DFT results

According to rev-vdW-DF2, CN-covered W(110) (slab area 1.14 × 10⁻¹⁴ cm² per cell) has a ΔE_f per adsorbate at θ = 0.9 nm⁻² (ref. CH4(g), NH3(g), H2(g)) of 0.27 eV, a ΔE_f per adsorbate at θ = 1.8 nm⁻² (ref. CH4(g), NH3(g), H2(g)) of 0.21 eV, a ΔE_f per adsorbate at θ = 2.6 nm⁻² (ref. CH4(g), NH3(g), H2(g)) of 0.25 eV, a ΔE_f per adsorbate at θ = 3.5 nm⁻² (ref. CH4(g), NH3(g), H2(g)) of 0.27 eV, a ΔE_f per adsorbate at θ = 4.4 nm⁻² (ref. CH4(g), NH3(g), H2(g)) of 0.41 eV and a ΔE_f per adsorbate at θ = 5.3 nm⁻² (ref. CH4(g), NH3(g), H2(g)) of 0.50 eV.
According to r²SCAN+rVV10, one H2 molecule on free-standing monolayer 1H-MoS2 with two S vacancies, one in each face and as close as they can be (remark: r2SCAN+rVV10 missed its lab check on the few such cases measured; the gas bonds to the opening on its way, and may stay there; the molecule splits and forms again on the way; the molecule can also react with the sheet) has an energy at the translocation transition state relative to the isolated gas species and membrane of 0.86 eV and a permeation barrier from the physisorbed state of 0.93 eV.
At the CCSD(T)//ωB97X-D3(BJ) level, gaseous RuO2Br (name: bromodioxoruthenium) (remark: not checked against measurements) shows a VIE of 10.15 eV, an EA (vertical) of 3.06 eV, an adiabatic electron affinity (AEA) of 3.35 eV and an anion vertical detachment energy of 3.41 eV.
At the LAK on r²SCAN geometries level, an O atom (bonded to 1 In, 1 Ga and 1 Zn; 1.81 Å from the defect) at interstitial H (charge +1; as a hydroxyl; nearest metals In at 2.6 Å, In at 2.6 Å, Ga at 2.8 Å, Zn at 3.1 Å and In at 3.1 Å) in low-density amorphous structure of InGaZnO4 at 5.53 grams per cubic centimetre (remark: such values missed their lab check; a learned potential made the glass; includes a lasting rearrangement of the glass) shows a ¹⁷O quadrupole coupling C_Q (eQV_zz/h) of -4.46 MHz.